First-principles data

Calculations on an isolated slab with 5 metal-atom layers built from bulk ferroelectric Pca21 ZrO2 in the (111) orientation (polar along c, each face carrying 2 H2O per 46 Å² surface cell) with PBEsol on r2SCAN+rVV10 geometries (remark: not checked against measurements; includes the effect of the field from its faces' net charge; it may have no barrier to the lower form; only metastable) yield an excess energy per surface area (mean of both faces, relative to the crystal and free H2O at 0 K) of 0.391 J/m² and an energy relative to the bulk monoclinic (P21/c) phase and free H2O at 0 K of 164.1 meV per cation.

Calculations on a free-standing (112) film of 8 cation layers cut from tetragonal (P42/nmc) HfO2 (indexed on a 3.6 × 3.6 × 5.2 Å cell, in-plane lattice relaxed, with areas as cut, bare) with PBEsol on r2SCAN+rVV10 geometries (remark: not checked against measurements; the film left that phase as it relaxed, and what it became depends on the search) yield an excess energy per surface area (mean of both faces, relative to the crystal) of 1.170 J/m², an energy relative to the bulk monoclinic (P21/c) phase of 466.7 meV per cation and a magnitude of the difference between its faces' vacuum levels of 0.01 eV.